Formula & Space group & Functional & Result \\
\hline
Cl$_6$Cs$_2$NaV & No. 225 & r²SCAN+U+rVV10 & one-dimensional rms displacement of Cs atoms at 298 K 0.143 Å; one-dimensional rms displacement of Na atoms at 298 K 0.130 Å; one-dimensional rms displacement of V atoms at 298 K 0.101 Å; one-dimensional rms displacement of Cl atoms at 298 K 0.141 Å \\
F$_4$MgRbTl & No. 107 & DFT (r2SCAN) & one-dimensional rms displacement of Rb atoms at 298 K 0.121 Å; one-dimensional rms displacement of Tl atoms at 298 K 0.132 Å; one-dimensional rms displacement of Mg atoms at 298 K 0.095 Å; one-dimensional rms displacement of F atoms at 298 K 0.126 Å \\
CrGaS$_3$ & No. 15 & DFT (r2SCAN) & one-dimensional rms displacement of Ga atoms at 298 K 0.084 Å; one-dimensional rms displacement of Cr atoms at 298 K 0.073 Å; one-dimensional rms displacement of S atoms at 298 K 0.090 Å \\
HoAgTe2 & P-421m & r²SCAN+rVV10 & one-dimensional rms displacement of Ag atoms at 298 K 0.157 Å; one-dimensional rms displacement of Ho atoms at 298 K 0.106 Å; one-dimensional rms displacement of Te atoms at 298 K 0.108 Å \\
Zn4TeSe3 & P-43m & r²SCAN+rVV10 & one-dimensional rms displacement of Zn atoms at 298 K 0.117 Å; one-dimensional rms displacement of Te atoms at 298 K 0.100 Å; one-dimensional rms displacement of Se atoms at 298 K 0.100 Å \\
AsSc$_3$Se$_2$ & No. 71 & DFT (r2SCAN) & one-dimensional rms displacement of Sc atoms at 298 K 0.090 Å; one-dimensional rms displacement of As atoms at 298 K 0.076 Å; one-dimensional rms displacement of Se atoms at 298 K 0.079 Å \\
CrLa$_2$S$_6$Sc & No. 14 & DFT (r2SCAN) & one-dimensional rms displacement of La atoms at 298 K 0.093 Å; one-dimensional rms displacement of Sc atoms at 298 K 0.084 Å; one-dimensional rms displacement of Cr atoms at 298 K 0.076 Å; one-dimensional rms displacement of S atoms at 298 K 0.091 Å \\
ordered BeTe$_{0.5}$S$_{0.5}$ & No. 122 & DFT (r2SCAN) & one-dimensional rms displacement of Be atoms at 298 K 0.092 Å; one-dimensional rms displacement of Te atoms at 298 K 0.075 Å; one-dimensional rms displacement of S atoms at 298 K 0.076 Å \\